Calculated properties

the reaction CH3C(CH2)NCHC* → CH2C(CH2)NCHC* + H* on Ni-terminated δ-Ni2Si(100) (axes b < a < c) by harmonic transition-state theory on optB88-vdW//rev-vdW-DF2 (remark: the same calculation in rev-vdW-DF2 missed its lab check on barriers; the surface itself rearranges) → 200 °C forward rate constant, log10(k/s⁻¹) 3.7, 300 °C forward rate constant, log10(k/s⁻¹) 5.3, 400 °C forward rate constant, log10(k/s⁻¹) 6.4, log10(k_rev/s⁻¹) at 300 °C, per site at unit coverages 8.0
amorphous InGaZnO₄ generated with a cooling rate of 270 K/ps, O atom (neighbours Zn at 1.95 Å (which has 3 O), Zn at 2.07 Å (4 O), In at 2.16 Å (5 O), In at 2.20 Å (5 O); 2.7 Å from the defect) at an O vacancy holding two H (charge 0; as two H on metals; the missing O was bonded to 1 In, 1 Ga and 2 Zn; nearest metals Ga at 1.8 Å, Zn at 2.0 Å, In at 2.2 Å, Zn at 2.3 Å and In at 3.6 Å) by r2SCAN meta-GGA (remark: such values missed their lab check; a learned potential made the glass) → ¹⁷O quadrupole coupling constant (C_Q) 1.54 MHz, quadrupolar asymmetry 0.73
WOF* on W(110) by optB88-vdW//rev-vdW-DF2 (remark: the same calculation in rev-vdW-DF2 missed its lab check on binding energies) → ΔG_ads (harmonic approximation, 200 °C, 10 Pa) -4.83 eV, ΔG_ads (harmonic approximation, 300 °C, 10 Pa) -4.54 eV, ΔG_ads (harmonic approximation, 400 °C, 10 Pa) -4.25 eV
surface reaction CH₂C(O)O_ads → CHC(O)O_ads + H_ads on single-crystal Ru(10-15) by harmonic transition-state theory on optB88-vdW//rev-vdW-DF2 (remark: the same calculation in rev-vdW-DF2 missed its lab check on barriers) → 200 °C forward rate constant, log10(k/s⁻¹) 6.6, 300 °C forward rate constant, log10(k/s⁻¹) 7.7, 400 °C forward rate constant, log10(k/s⁻¹) 8.5, log10(k_rev/s⁻¹) at 300 °C, per site at unit coverages 7.0
tetragonal titanium(II) hydride by RPBE + Boltzmann transport with electron-phonon scattering (remark: the same calculation in r2SCAN missed its lab check) → phonon-limited electrical resistivity along a at 295 K 39.1 micro-ohm cm, phonon-limited electrical resistivity along c at 295 K 39.0 micro-ohm cm, resistivity due to phonon scattering at T = 295 K (1/σ_avg, with σ averaged over directions) 39.0 micro-ohm cm, electron mean free path λ at 295 K, from the ρλ product and the phonon-limited resistivity 3.68 nm
GeH4 adsorbed on a free monolayer of MoS2, with one top S in 16 missing, coverage 0.72 per nm², intact by rev-vdW-DF2//r²SCAN+rVV10 (remark: not checked against measurements) → adsorption energy (negative if bound) -0.22 eV
2,2,6,6-tetramethyl-3,5-heptanedione (enol) adsorbed on bare β-Mo2N(001), coverage 0.69 per nm², intact by rev-vdW-DF2 (remark: the surface is metastable, as it has a lower form) → d_min(O_ads-Mo_surf) 2.05 Å
amorphous SiO2 with 4.1 OH per nm², reaction [C4H12NSi]* + Mo(CO)6 → [C4H12NSi]Mo(CO)5* + CO at a full inhibitor layer of bis(dimethylamino)dimethylsilane (bound by SiMe2(NMe2)2 + H* → SiC4H12N* + C2H7N; 2.1 per nm²), less one molecule per cell,, 1.45 nm² cell by ωB97M-V//r²SCAN+rVV10 (remark: not checked against measurements; one patch of a glass that a learned potential made; the reference layer relaxed to a lower form; the slab has a lower form) → ΔE_r for forming the adsorbed products from the non-interacting reactants 0.15 eV, energy of the separated products relative to the separated reactants 0.34 eV
gas-phase abstraction Ir(acac)(cod) + H → Ir(CH3C(O)CHC(CH2)O)(cod) + H2, acac: acetylacetonate, cod: 1,5-cyclooctadiene by transition-state theory with Eckart tunneling on r²SCAN-D4//ωB97X-D3(BJ) (remark: not checked against measurements) → log₁₀ of the rate coefficient in cm³ molecule⁻¹ s⁻¹ at 100 °C in the high-pressure limit -10.9, log₁₀ of the rate coefficient in cm³ molecule⁻¹ s⁻¹ at 200 °C in the high-pressure limit -10.8, log₁₀ of the rate coefficient in cm³ molecule⁻¹ s⁻¹ at 300 °C in the high-pressure limit -10.7, log₁₀ of the rate coefficient in cm³ molecule⁻¹ s⁻¹ at 400 °C in the high-pressure limit -10.7
4H-carborundum, pair made of a nitrogen atom occupying a carbon lattice site and hydrogen at an interstitial site, on the quasi-cubic site of C, net spin 1 μB at charge +1 and 0 μB at charge 0 by HSE06 hybrid DFT (remark: one charge is never the lowest (negative U); such barriers missed their lab check, and real ones can be far lower) → E_b,n (classical, CC diagram, q = +1 before capture) 1.23 eV, Marcus electron-capture barrier, q = +1 1.16 eV, classical activation energy for hole capture at charge 0, from the CC diagram 0.02 eV, activation barrier for capture of a hole at charge 0, Marcus model 0.03 eV
As-substituted 2H-MoS₂ (P63/mmc, 6.25% of the S sublattice, 2.3×10²¹ dopants/cm³), bulk layered crystal, periodic array of neutral dopants, at the undoped r2SCAN+rVV10 lattice, no spin-orbit coupling by LAK on r²SCAN+rVV10 geometries (remark: not checked against measurements; the band is ill-defined at some k-points) → spectral weight of the unfolded band at the Fermi surface 59 %, As-derived fraction of the band at the Fermi level E_F 9.7 %, projected weight of the undoped band on the atom to be replaced, at the Fermi surface 2.3 %
surface reaction SiClF* → SiF* + Cl* on the Si-terminated PtSi(011) surface (axes b < a < c) by r²SCAN+rVV10//rev-vdW-DF2 (remark: the same calculation in rev-vdW-DF2 missed its lab check) → intrinsic activation energy of the surface step, from the adsorbed reactant 0.50 eV
a free-standing (001) film of 6 cation layers cut from tetragonal (P42/nmc) ZrO2, indexed on a 3.6 × 3.6 × 5.2 Å cell, bare by r²SCAN+rVV10 (remark: not checked against measurements) → surface stress component parallel to the 5.08 Å lattice vector (positive = tensile) 1.94 N/m, transverse surface stress (90° to the 5.08 Å cell axis, tensile > 0) 1.94 N/m, abs. shear surface stress (along the 5.08 Å cell axis) 5.87 N/m
gas-phase dissociation CrO2HEt⁺ (rearranged) → CrO2H⁺ (rearranged) + C2H5 by ωB97M-V//ωB97X-D3(BJ) (remark: not checked against measurements; unsure, as CCSD(T) disagrees; the double hybrid and the other functionals disagree) → energy of dissociation at 0 K 2.54 eV
fluorinated anatase TiO2(001), with 4.7 terminal F per nm², etch step HBr(g) → Br (on 1 Ti) + H (on 1 O) (HBr splitting its H-Br bond, starting over Ti and O), 1.28 nm² cell by r²SCAN+rVV10 (remark: the saddle covers only a later part of the step) → Bader charge of the reacting Ti at the TS 2.36 e, Bader charge of the reacting O at the TS -1.16 e, Bader charge of the reacting Br at the TS -0.28 e, Bader charge of the reacting H at the TS 0.31 e
gas-phase dissociative ionization e⁻ + SnMe(OMe)2 → Sn(OMe)2⁺ (rearranged) + CH3 + 2 e⁻ by ωB97M-V//ωB97X-D3(BJ) (remark: not checked against measurements) → thermochemical threshold at 0 K 9.13 eV
in-plane P_S + V_S pair in a suspended 2H-WS₂ monolayer by r²SCAN+rVV10 (remark: such values missed their lab check) → (+/0) level relative to the valence band maximum -0.26 eV, (+/0) level's depth below the conduction band minimum 2.24 eV, vacuum-aligned ε(+1/0) -6.22 eV, (0/−) level relative to the valence band maximum 0.63 eV, (0/−) level's depth below the conduction band minimum 1.34 eV, vacuum-aligned ε(0/-1) -5.32 eV
(0001)-oriented β-Si₃N₄ with surface concentrations of 6.0 × 10¹⁴ NH₂/cm² and 6.0 × 10¹⁴ NH/cm², N atom (in H7HfIN3Si; bonded to 2 H and Hf; accepting an H bond from N; one of 2 alike) of the adsorbed product of the step Hf-N-H* + SiH2I2 → Hf-N-SiH2I* + HI (earlier: HfCl4 binds at N-H and loses Cl as HCl, then NH3 replaces the grafted group's Cl with NH2, releasing HCl (three times)), coverage 0.67 per nm² by PBEsol ΔSCF on r²SCAN+rVV10 geometries (remark: not checked against measurements; the product may have lower forms) → nitrogen 1s core-electron binding energy shift (ΔCEBE) from N bonded to 3 H in gaseous NH₃ -4.65 eV
a bilayer of α-In2Se3-type In2S3 (fourfold side down) on α-In2Se3-type In2S3 (fourfold side up) in AcBbA BaAcB stacking, sites lettered from the bottom, anions in capitals by HSE06 on r²SCAN+rVV10 geometries (remark: not checked against measurements; a layer's own planes slip at some shifts, so it may keep its form only by symmetry) → computed band gap E_g 1.86 eV
formation of [SiF₄(OH)₂]²⁻ from [SiF₃(OH)₃]²⁻ and HF in aqueous solution with release of H₂O by ωB97M-V/C-PCM//B3LYP-D4 with no outer waters (remark: not checked against measurements, and ωB97M-V/SMD's mean absolute error on binding constants is 8.1 log units) → common logarithm of the reaction equilibrium constant at 25 °C 12.6
otherwise Cl-terminated Si(001)-(2×1), reaction PCl3(g) → PCl2* + Cl* (dissociative adsorption) at the two atoms of one dimer (bare Si and bare Si), 2.36 nm² cell by r²SCAN+rVV10 (remark: this method missed its lab check on barriers) → E(TS) − E(adsorbed reactants) 0.12 eV, E_TS relative to the separated reactants -0.80 eV, backward energy barrier 2.03 eV, effective barrier (largest climb from any state to a later one along the reaction path) 0.12 eV
Si-N bond scission by aqueous H₂SO₄ in Si(OH)₃-N(SiH₃)₂ (a model cluster for Si3N4), 3 further explicit waters, etchant at 1 mol/L, its parts already together, associative path by B3LYP-D4/C-PCM (remark: this method missed its lab check; ωB97M-V's Si-N barriers are far below those from measured etch rates) → G(top) − G(bottom) at 25 °C for the two points that set the ωB97M-V barrier 44.9 kJ mol⁻¹
Y- and Nb-codoped o-HfO₂ (Pca2₁), Y at 3.12% and Nb at 3.12% of the cation sublattice, stress-free, one quasi-random Hf30YNbO64 cell, lowest unconstrained path found for polarization reversal in 32 formula units by HSE06 on r²SCAN+rVV10 geometries → computed band gap E_g (at the transition state) 4.68 eV
orthorhombic tungsten aluminium boride (WAlB) (Cmcm, No. 63) by TASK (remark: not checked against measurements) → areal ballistic conductance for transport normal to the (111) plane 0.365 ×10¹⁵ S/m², direction-averaged specific Sharvin conductance 0.316 ×10¹⁵ S/m²